| Crystal | Space group | Case | Theory | Density of states within about 0.4 eV of the Fermi level [states/eV per atom] |
|---|---|---|---|---|
| 1T-TaS2 | P-3m1 | - | DFT-PBEsol | 0.466 |
| Zr3RhCu2Al3 | P-62m | point defect Ga(Al), 16.7% Ga | DFT (LDA) | 0.783 |
| YZnNiGe2 | I-4m2 | Zr substituting for Y, 1 in 5 | DFT-r2SCAN | 0.234 |
| Mg2Pt3Pd8 | P-1 | neutral Pd vacancy (next to 2 Mg, 8 Pd and 2 Pt), 26-atom cell | MGGAC | 0.953 |